| Compound | Space group | System | Functional | Remark | Result |
|---|---|---|---|---|---|
| Ga$_{5}$NiSc | P4/mmm, #123 | - | DFT-HSE06 | - | elastic tensor component C$_{33}$ 187.9 GPa; elastic tensor component C$_{44}$ 35.61 GPa; Poisson's ratio (Voigt–Reuss–Hill average) 0.280; longitudinal sound velocity v$_{l}$ (polycrystalline) 4.910 km s⁻¹; transverse sound velocity v$_{t}$ of the polycrystalline aggregate 2.714 km s⁻¹; Θ$_{D}$ (elastic) 356.4 K |
| KAg2PCl6 | R3 | +1% biaxial strain in the (0001) plane | MACE-MPA-0 (machine-learned potential) | - | volume per atom 32 Å³/atom |
| Mn$_{2}$HfP$_{2}$ | I4/mmm, #139 | - | r2SCAN+SOC | - | density of states N(E) averaged over approximately E$_{F}$ ± 0.2 eV 0.648 states/eV per atom |
| PbSr$_{2}$B$_{3}$P$_{3}$O$_{15}$ | C2, #5 | - | DFT-r2SCAN | doubtful | hole effective mass (harmonic mean over directions) 1.675 mₑ |